Q: What does PBEsol give for AlB2-type BaGa2 (space group P6/mmm)?
A: The density of states N(E) averaged over approximately EF ± 0.2 eV is 0.696 states/eV per atom, the Voigt–Reuss–Hill shear modulus is 27.29 GPa, the Hill Young's modulus EH is 67.01 GPa, the elastic stiffness constant C11 is 86.30 GPa, the elastic stiffness constant C12 is 31.57 GPa and the elastic stiffness constant C13 is 17.32 GPa.

Q: What does PBEsol give for ScNiGa (space group P-62m) (under uniaxial strain of -1.5% in the [1-100] direction) (remark: doubtful)?
A: The density of states N(E) averaged over approximately EF ± 0.2 eV is 0.709 states/eV per atom and the E_strained − E_unstrained is 1.193 meV per atom.

Task: estimate the MS2 result for NbPtCu4 (space group F-43m).
Answer: density of states N(E) averaged over approximately EF ± 0.2 eV 0.584 states/eV per atom

Task: estimate the r2SCAN result for Ni3AgSb2Bi (space group Cm) (under uniaxial strain of -0.75% in the [001] direction).
Answer: density of states N(E) averaged over approximately EF ± 0.2 eV 0.409 states/eV per atom, E_strained − E_unstrained 0.324 meV per atom and longitudinal stress in uniaxial tension (+) or compression (−) -0.776 GPa

Task: estimate the WC result for AuInSTe (space group R3m).
Answer: density of states N(E) averaged over approximately EF ± 0.2 eV 0.307 states/eV per atom

Task: estimate the PBEsol+SOC result for MgPtNiIn (space group F-43m) (+2% axial strain along [111] at fixed cross-section).
Answer: density of states N(E) averaged over approximately EF ± 0.2 eV 0.528 states/eV per atom and ⟨vF⟩ 6.378 10⁵ m/s

Task: estimate the PBEsol result for kotulskite (palladium monotelluride) (space group P63/mmc) (under +1.5% shear between [1-100] and [0001]).
Answer: density of states N(E) averaged over approximately EF ± 0.2 eV 0.475 states/eV per atom, ⟨vF⟩ 5.996 10⁵ m/s, E_strained − E_unstrained 0.218 meV per atom and shear stress 0.295 GPa

Q: What does PBEsol give for HfPd (space group P4/nmm) (biaxially strained by -3% in the (110) plane)?
A: The density of states N(E) averaged over approximately EF ± 0.2 eV is 0.774 states/eV per atom, the ⟨vF⟩ is 3.156 10⁵ m/s, the E_strained − E_unstrained is 34.47 meV per atom and the average in-plane normal stress (+ tensile, − compressive) is -10.62 GPa.

Task: estimate the PBEsol result for ScSbSTe2 (space group Imm2).
Answer: density of states N(E) averaged over approximately EF ± 0.2 eV 0.469 states/eV per atom

Q: What does r2SCAN give for HgTaNi2 (space group P4/mmm)?
A: The density of states N(E) averaged over approximately EF ± 0.2 eV is 0.397 states/eV per atom and the ⟨vF⟩ is 4.515 10⁵ m/s.

Task: estimate the PBEsol+U result for GdO2 (space group Fm-3m).
Answer: density of states N(E) averaged over approximately EF ± 0.2 eV 0.805 states/eV per atom, ⟨vF⟩ 2.596 10⁵ m/s, spin polarisation of the electronic states near the Fermi level 99.80 %, largest atomic spin magnetic moment 6.826 μ_B and total-energy difference E − E_C2/m 243.8 meV per atom

Task: estimate the HSE06 result for Pd2Te3 (space group R-3m).
Answer: density of states N(E) averaged over approximately EF ± 0.2 eV 0.294 states/eV per atom